Simulation summary

Formula  Symmetry  System  Theory  Remark  Result
alpha-Ga$_2$O$_3$  R-3c  substitutional W on the Ga site (W$_\text{Ga}$), charge +3, no free-carrier scattering, 1e20 defects/cm³, averaged over directions  HSE06 (partly with r2SCAN force constants) + T-matrix and Boltzmann transport  the same calculation in r2SCAN missed its lab check on dopants that give free carriers  lattice thermal conductivity at 300 K with defect scattering from the mass difference only 12.8 W m⁻¹ K⁻¹
bixbyite In$_2$O$_3$  -  substitutional Zn on the In site (Zn$_\text{In}$), C2-symmetric In site, charge +3, 2 unpaired electrons, no free-carrier scattering  HSE06 (partly with r2SCAN force constants) + T-matrix and Boltzmann transport  the same calculation in r2SCAN missed its lab check on dopants that give free carriers; the defect's scattering is probably a little low; leaves out scattering by the defect's spin or reorientation; rough, as an atom is too loosely held to be harmonic  κ$_L$ at 300 K with 1 × 10¹⁷ defects/cm³ 12.7 W m⁻¹ K⁻¹; lattice thermal conductivity κ$_L$ (300 K, 1e18 defects/cm³) 12.7 W m⁻¹ K⁻¹; lattice thermal conductivity (LTC) with 1 × 10^19 defects/cm^3 at T = 300 K 11.9 W m⁻¹ K⁻¹; lattice thermal conductivity κ$_L$ (300 K, 1e20 defects/cm³) 8.57 W m⁻¹ K⁻¹
3C-SiC  -  interstitial Ni atom (Ni$_\text{i}$), charge +1, 1 unpaired electron, no free-carrier scattering  HSE06 (partly with r2SCAN force constants) + T-matrix and Boltzmann transport  the same calculation in r2SCAN missed its lab check on dopants that give free carriers; the defect's scattering is probably a little low; leaves out scattering by the defect's spin or reorientation; may not be converged in the phonon mesh; rough, as it's largely extrapolated to long waves  lattice thermal conductivity (LTC) with 1 × 10^21 defects/cm^3 at T = 300 K 74.0 W m⁻¹ K⁻¹